DFT results

Within r2SCAN+SOC, a Ti2MoSb(110) slab (P4/mmm) (film thickness 4.8 Å) is found to have a work function of 4.4 eV.

A (110) surface slab of MgPtIn (thickness ≈ 11 Å, Pb substituted for the outermost In) was studied in TM, where its work function equals 4.0 eV.

an AgCu5(010) slab (Amm2) (film thickness 3.9 Å) was studied in DFT-r2SCAN, where its work function equals 4.4 eV.

Within DFT (LDA), a MgZnIn(11-20) slab (P-6m2) (film thickness 11.6 Å) is found to have a work function of 4.3 eV.